DFT results

Within the study of a defect (r2SCAN, against HSE06's band edges, with one trapped carrier's self-interaction removed), interstitial K in MgAl2GeN4 (I-42m) is found to have an energy of formation of the defect with the Fermi energy at the gap centre, in the growth limit that favours it of 8.22 eV. Within the study of a defect (r2SCAN, against HSE06's band edges), an Ag interstitial defect in Lu3Ga5O12 garnet is found to have an energy of formation of the defect with the Fermi energy at the gap centre, in the growth limit that favours it of 5.20 eV and a formation energy of the interstitial with the Fermi level at midgap, referenced to the pure element of 5.20 eV. Within the study of a defect (r2SCAN+rVV10, against HSE06's band edges, with one trapped carrier's self-interaction removed), Se-site N in SiSe2 (Ibam) is found to have an energy of formation of the defect with the Fermi energy at the gap centre, in the growth limit that favours it of 2.32 eV. A Se interstitial defect in dolomite-type SrSn(BO3)2 was studied in the study of a defect (r2SCAN, against HSE06's band edges), where its energy of formation of the defect with the Fermi energy at the gap centre, in the growth limit that favours it equals 4.31 eV and its formation energy of the interstitial with the Fermi level at midgap, referenced to the pure element equals 4.31 eV. Within the study of a defect (r2SCAN, against HSE06's band edges), a H interstitial defect in stannite-type Cu2HgSnSe4 is found to have an energy of formation of the defect with the Fermi energy at the gap centre, in the growth limit that favours it of 1.21 eV. Te-site As in MgCd3Te4 (Amm2) was studied in the study of a defect (r2SCAN+rVV10, against HSE06's band edges, with one trapped carrier's self-interaction removed), where its energy of formation of the defect with the Fermi energy at the gap centre, in the growth limit that favours it equals 0.52 eV. Within the study of a defect (r2SCAN, against HSE06's band edges), V on In's site in Ca3In2O6 (Pmc21) is found to have an energy of formation of the defect with the Fermi energy at the gap centre, in the growth limit that favours it of -0.14 eV. Within the study of a defect (r2SCAN, against HSE06's band edges), interstitial Ag in La4Ti3O12 (R-3) is found to have an energy of formation of the defect with the Fermi energy at the gap centre, in the growth limit that favours it of 3.04 eV and a formation energy of interstitial Ag at mid-gap, referenced to elemental Ag of 3.04 eV. A Fe interstitial defect in InAlP2 (P-4m2) was studied in the study of a defect (r2SCAN, against HSE06's band edges), where its energy of formation of the defect with the Fermi energy at the gap centre, in the growth limit that favours it equals 2.34 eV and its formation energy of the interstitial with the Fermi level at midgap, referenced to the pure element equals 2.20 eV. Within the study of a defect (r2SCAN, against HSE06's band edges), a Zn interstitial defect in gamma-TaON is found to have an energy of formation of the defect with the Fermi energy at the gap centre, in the growth limit that favours it of -0.15 eV and a formation energy of the interstitial with the Fermi level at midgap, referenced to the pure element of -0.15 eV. Within the study of a defect (r2SCAN, against HSE06's band edges), interstitial Ag in BiNbO4 (P-1) is found to have an energy of formation of the defect with the Fermi energy at the gap centre, in the growth limit that favours it of 2.17 eV and a formation energy of the interstitial with the Fermi level at midgap, referenced to the pure element of 2.17 eV. Interstitial Co in La3SnO6 (R-3) was studied in the study of a defect (r2SCAN, against HSE06's band edges), where its energy of formation of the defect with the Fermi energy at the gap centre, in the growth limit that favours it equals 1.23 eV and its formation energy of the interstitial with the Fermi level at midgap, referenced to the pure element equals 1.23 eV. Cu on Sc's site in Sc2GeO5 (C2/c) was studied in the study of a defect (r2SCAN, against HSE06's band edges), where its energy of formation of the defect with the Fermi energy at the gap centre, in the growth limit that favours it equals 0.66 eV. A Ni interstitial defect in In4SbAs3 (P-43m) was studied in the study of a defect (r2SCAN+rVV10, against HSE06's band edges), where its energy of formation of the defect with the Fermi energy at the gap centre, in the growth limit that favours it equals 1.58 eV and its formation energy of the interstitial with the Fermi level at midgap, referenced to the pure element equals 1.26 eV. A Co interstitial defect in Al2SiTe (I-42d) was studied in the study of a defect (r2SCAN, against HSE06's band edges), where its energy of formation of the defect with the Fermi energy at the gap centre, in the growth limit that favours it equals 2.93 eV and its formation energy of the interstitial with the Fermi level at midgap, referenced to the pure element equals 1.37 eV. A Cu interstitial defect in Cd2Si2As3P (C2) was studied in the study of a defect (r2SCAN, against HSE06's band edges), where its energy of formation of the defect with the Fermi energy at the gap centre, in the growth limit that favours it equals 1.32 eV and its formation energy of the interstitial with the Fermi level at midgap, referenced to the pure element equals 1.28 eV. Within the study of a defect (r2SCAN, against HSE06's band edges, with one trapped carrier's self-interaction removed), Sr on Ga's site in β-Ga2O3 (C2/m) is found to have an energy of formation of the defect with the Fermi energy at the gap centre, in the growth limit that favours it of 3.38 eV. Sb on Zr's site in PbZrO3 (Pbam) was studied in the study of a defect (r2SCAN, against HSE06's band edges), where its energy of formation of the defect with the Fermi energy at the gap centre, in the growth limit that favours it equals -0.17 eV. Al-site Ca in Al4C2SeS (I-4) was studied in the study of a defect (r2SCAN, against HSE06's band edges), where its energy of formation of the defect with the Fermi energy at the gap centre, in the growth limit that favours it equals 4.43 eV. Within the study of a defect (r2SCAN, against HSE06's band edges), Ge-site Fe in chalcopyrite ZnGeP2 is found to have an energy of formation of the defect with the Fermi energy at the gap centre, in the growth limit that favours it of 1.24 eV. Al-site Be in Al17O21N3 (P1) was studied in the study of a defect (r2SCAN, against HSE06's band edges), where its energy of formation of the defect with the Fermi energy at the gap centre, in the growth limit that favours it equals 2.10 eV. Si-site Al in Ag2CdSiSe3S (Cm) was studied in the study of a defect (r2SCAN+rVV10, against HSE06's band edges), where its energy of formation of the defect with the Fermi energy at the gap centre, in the growth limit that favours it equals 0.16 eV. Within the study of a defect (r2SCAN, against HSE06's band edges), a Se interstitial defect in Cd2GeSiP4 (I-4) is found to have an energy of formation of the defect with the Fermi energy at the gap centre, in the growth limit that favours it of 3.27 eV and a formation energy of the interstitial with the Fermi level at midgap, referenced to the pure element of 2.35 eV. Within the study of a defect (r2SCAN+rVV10, against HSE06's band edges), a H interstitial defect in Al2BiP (I-42d) is found to have an energy of formation of the defect with the Fermi energy at the gap centre, in the growth limit that favours it of 1.33 eV.